DFT results

Formula	System	Theory	Remark	BE(O 1s) relative to E_vac of the surface prior to adsorption (single-line experimental calibration) [eV]	O 1s core-level shift with respect to the substrate line [eV]
α-cristobalite SiO2(101) with 4.9 single silanols per nm²	surface O atom (bonded to Si, and to Mo of the adsorbate; 0.5 Å below the adsorbate-free surface's top heavy atom) beside the adsorbed product of the step O-Mo(NtBu)2(NMe2)* + H2O → O-Mo(NtBu)2(OH)* + HNMe2 (earlier: Mo(NtBu)2(NMe2)2 binds at O-H and loses NMe2 as HNMe2), coverage 0.61 per nm²	HSE06 ΔSCF on r²SCAN+rVV10 geometries	its lab check passed, but had no case like this; the product may have lower forms	536.86	-1.09